Computed values

Compound & Case & Method & Remark & Dispersion (1 s.d.) of oxygen 1s core-level shifts among 31 sites [eV] \\
\hline
amorphous InGaZnO4 of low density (5.53 g/cm³) & O atom (of those within 4 Å) whose 1s level changes most at interstitial H (charge -1) & LAK ΔSCF on r²SCAN geometries & not checked against measurements; a learned potential made the glass; some sites include a lasting rearrangement of the glass; most sites probably have a lower form & 0.33 \\